First-principles data

Compound & Symmetry & System & Functional & Mean transverse strain [%] \\
\hline
Al2Ni3PdHf2 & No. 156 & -1% strain applied along the [11-20] axis & DFT (r2SCAN) & 0.335 \\
Nb2Ta6Sc & No. 164 & -2% strain applied along the [11-20] axis & DFT (r2SCAN) & 0.786 \\